Calculated properties

ordered Cd0.5Zn0.5O (R3m) | PBE+D3(BJ) | average volume per atom 14.1 Å³/atom